Calculated properties

tetragonal ZrSc$_{3}$Sb$_{2}$ (P$\bar{4}$m2); DFT (r2SCAN); lattice constant a 4.233 Å; lattice constant c 7.787 Å; density 5.590 g/cm³; mean distance to the nearest neighbour 2.960 Å
cubic Mg$_{2}$GeSe$_{4}$ (Fd$\bar{3}$m), under 1.5 GPa; DFT (r2SCAN); lattice constant a 10.80 Å; density 4.605 g/cm³; mean distance to the nearest neighbour 2.472 Å